DFT results

Task: estimate the HSE06 hybrid DFT result for Mg on Zn's site next to interstitial F in InGaZnO4 in P2/m (an ordered alloy) (remark: Mg_Zn–F_i can rearrange into a lower defect).
Answer: magnetic moment (q = 0) 1 μ_B and magnetic moment (q = -1) 0 μ_B

Task: estimate the r2SCAN+rVV10 with HSE06 band edges result for As(Se) in CuP₂Se in Pbca.
Answer: ZPL (e⁻ capture at q = 0) 0.75 eV, lattice relaxation energy for electron capture by the 0 charge state 0.13 eV, average vibrational quantum for electron capture by a centre of charge 0 19 meV, lower bound to the Huang-Rhys S factor for electron capture at a centre in charge state 0 7.1, classical nonradiative multiphonon (NMP) barrier for electron capture in charge state 0 0.72 eV and emission maximum assuming radiative electron capture by a center of charge 0 0.62 eV

Task: estimate the HSE06 hybrid DFT result for the Bi₂Sn₃Te₆ (0001) surface in R3̄m (top layer Te, then Bi, from the bulk band edges).
Answer: VBM depth below vacuum 4.73 eV

Task: estimate the r2SCAN meta-GGA result for the (10-10) surface of HfRuGe in P-62m (ending in Hf over Ge).
Answer: WF 4.15 eV

Q: What does HSE06 hybrid DFT give for S(F) in SrSc₂F₈ in C2/m (Wyckoff site 4g, x = 0, y = 0.26, z = 0) (remark: further charges may be stable)?
A: The transition level ε(3+/1+) measured from the VBM is 3.21 eV, the transition level ε(3+/1+) measured down from the CBM is 4.90 eV, the transition level ε(1+/0) measured from the VBM is 3.83 eV, the donor ionization energy (1+/0) is 4.27 eV, the acceptor ionization energy (0/1-) is 4.48 eV and the transition level ε(0/1-) measured down from the CBM is 3.62 eV.

Q: What does DD-RSH-CAM give for O(F) in Ge₃F₈ in P2₁/c (reduced coordinates (0.02, 0.56, 0.36), position 4e)?
A: The transition level ε(1+/1-) measured from the VBM is 3.39 eV and the transition level ε(1+/1-) measured down from the CBM is 4.57 eV.

Q: What does HSE06 hybrid DFT give for Hᵢ in Cu₃NbSe₂S₂ in Cmm2 (remark: further charges may be stable)?
A: The transition level ε(1+/1-) measured from the VBM is 1.36 eV and the transition level ε(1+/1-) measured down from the CBM is 0.95 eV.

Task: estimate the HSE06 hybrid DFT result for the (B(Si)–B(Si)) defect complex in low quartz (silica) (remark: the host may rearrange around B_Si–B_Si(0); shallow levels aren't counted).
Answer: maximum stable defect charge q 0 e